Crystal & Space group & Case & Theory & Frequency of the lowest Γ-point optical mode (negative values denote imaginary frequencies) [cm-1] \\
\hline
WRe & Cmmm & -1% biaxial strain in the (100) plane & SevenNet-l3i5 (machine-learned potential) & 59.79 \\
TaNbC$_2$ & P4/mmm & - & PET-OMat-S (machine-learned potential) & 165.5 \\
NbP & P$\bar{6}$m2 & - & PW91 & 320.3 \\
Ta$_3$C$_2$ & P6$_3$/mmc & - & PET-OMat-S (machine-learned potential) & -57.98 \\